First-principles data

With r2SCAN, we obtain for Mg₃TaPt₁₂ (space group P4/mmm) a Re(ε) at 633 nm of -0.34 and an Im(ε) at 633 nm of 42.
With r2SCAN, we obtain for Ga₁₂Al₆Sn (space group R3̄m) a Re(ε) at 633 nm of -43 and an Im(ε) at 633 nm of 29.
With r2SCAN, we obtain for Co₂ZnAl₃ (space group P4/mmm) a Re(ε) at 633 nm of -1.8 and an Im(ε) at 633 nm of 22.
Calculations on Sc₅NiGa₂ (space group Pbam) with r2SCAN yield a Re(ε) at 633 nm of -1.9 and an Im(ε) at 633 nm of 15.
With r2SCAN, we obtain for CaMg₂Ru (space group Cmcm) a Re(ε) at 633 nm of -2.9 and an Im(ε) at 633 nm of 18.
Calculations on Sr₂Ag₃Sn (space group Pmc2₁) with r2SCAN yield a Re(ε) at 633 nm of -3.6 and an Im(ε) at 633 nm of 18.
With r2SCAN, we obtain for Sc₃Ag₃Ge₂Si (space group P6̄2m) a Re(ε) at 633 nm of 8.6 and an Im(ε) at 633 nm of 19.
Calculations on TiNiPdAu (space group I4̄m2) with r2SCAN yield a Re(ε) at 633 nm of 6.8 and an Im(ε) at 633 nm of 29.